First-principles data

Task: estimate the r2SCAN result for Hg substituting for Zn (site 1 of 2) in MgZnO2 in Pmma (1 in 8).
Answer: ΔE_sub 3.9 eV

Task: estimate the HSE06 result for the (110) surface of Mg3AuZn2 in P4/mmm (9.3 Å film) (remark: doubtful: it includes the strain energy of another functional's geometry).
Answer: surface energy γ 0.8 J/m^2

Q: What does PBEsol give for the (11-20) surface of Ge4C in R-3m (3.7 Å film)?
A: The WF is 4.7 eV.

Task: estimate the PBEsol result for Ga5AlN3Sb3 in Cm.
Answer: heat of formation -0.1 eV atom⁻¹